{"compound": "AgAlSSe", "space_group": "P3m1", "method": "rMS-RPBEl", "CBM effective mass [m₀]": 0.16}
{"compound": "OS2Y2", "space_group": "Ibam", "method": "r2SCAN", "CBM effective mass [m₀]": 0.41}
{"compound": "CuSe3SrY", "space_group": "Cmcm", "method": "r2SCAN+rVV10", "CBM effective mass [m₀]": 0.63}
{"compound": "ordered ZnS0.6Se0.2Te0.2", "space_group": "R3m", "method": "optPBE-vdW", "remark": "doubtful: the gap is so narrow that the bands may be inverted", "CBM effective mass [m₀]": 0.12}
{"compound": "ordered In0.2Al0.8P0.6As0.4", "space_group": "R3m", "method": "PBEsol+D3(BJ)", "CBM effective mass [m₀]": 0.34}
{"compound": "Cd3Al3SbAs2Se3", "space_group": "Cm", "method": "rSCAN", "CBM effective mass [m₀]": 0.11}
{"compound": "SrHfP2O8", "space_group": "P-3m1", "method": "AM05+U", "CBM effective mass [m₀]": 0.69}
{"compound": "NaYSeTe", "space_group": "R3m", "method": "vdW-DF-C09", "CBM effective mass [m₀]": 0.45}
{"compound": "ordered Cd0.5Hg0.5Se0.25Te0.75", "space_group": "R3m", "method": "TASK", "CBM effective mass [m₀]": 0.04}
{"compound": "Ca2O5W", "space_group": "C2", "method": "TASK", "remark": "doubtful", "CBM effective mass [m₀]": 2.90}
{"compound": "I4K2Se", "space_group": "I4/mmm", "method": "r2SCAN+SOC", "CBM effective mass [m₀]": 0.49}
{"compound": "BiInS3", "space_group": "Pnma", "method": "r2SCAN+D3(BJ)-ATM", "CBM effective mass [m₀]": 0.39}
{"compound": "PbS2Sr", "space_group": "P4/mmm", "method": "r2SCAN", "CBM effective mass [m₀]": 0.18}
{"compound": "Au3KNa2P2", "space_group": "R-3m", "method": "r2SCAN", "CBM effective mass [m₀]": 0.24}
{"compound": "ordered ZnSnAs0.5Sb1.5", "space_group": "C2", "method": "HISS", "CBM effective mass [m₀]": 0.05}
{"compound": "Ca3PbGa4O10", "space_group": "P1", "method": "WC", "CBM effective mass [m₀]": 0.41}
{"compound": "ordered CsSrP0.5As0.5", "space_group": "P4mm", "method": "PBEsol", "CBM effective mass [m₀]": 0.23}
{"compound": "BaBiMg2Sb", "space_group": "P3m1", "method": "TM", "CBM effective mass [m₀]": 0.32}
{"compound": "GeHfO8Sn2", "space_group": "C2/m", "method": "TPSS", "CBM effective mass [m₀]": 0.28}
{"compound": "ordered Mg0.25Cd0.25Zn0.5Te", "space_group": "I-4", "method": "SCAN", "CBM effective mass [m₀]": 0.12}
{"compound": "ZrSnBr8", "space_group": "P2", "method": "r2SCAN-L", "remark": "doubtful", "CBM effective mass [m₀]": 3.60}
{"compound": "ordered Mg0.2Zn0.8O", "space_group": "I4/m", "method": "N12", "CBM effective mass [m₀]": 0.24}
{"compound": "I6Na2PbSr", "space_group": "R3", "method": "PBEsol", "remark": "doubtful", "CBM effective mass [m₀]": 1.19}
{"compound": "BiCoTi", "space_group": "F-43m", "method": "LDA", "CBM effective mass [m₀]": 2.03}